{"compound": "orthorhombic Nb-Mn compound NbMn", "space_group": "Cmmm, No. 65", "system": "(010) surface plane, 8.9 Å film", "method": "GGA-PBEsol", "E_surf [J/m²]": 2.24}
{"compound": "orthorhombic hafnium platinum germanide HfPtGe2", "space_group": "Pmn2_1, No. 31", "system": "(100) surface plane, 3.8 Å film", "method": "PET-MAD-S 1.6 (machine-learned potential)", "E_surf [J/m²]": 1.22}
{"compound": "monoclinic Al2GeSiO7", "space_group": "Cm, No. 8", "system": "(010) surface plane, 7.8 Å film", "method": "rigid-ion Morse (force field)", "E_surf [J/m²]": 2.41}
{"compound": "rock-salt NaBr", "system": "(110) surface plane, 6.4 Å film", "method": "SCAN", "remark": "doubtful: it includes the strain energy of another functional's geometry", "E_surf [J/m²]": 0.35, "expt.": "NaBr (Fm-3m): surface energy 0.178 J/m² ((001) face, extrapolated to 0 K, cleavage or contact angle)"}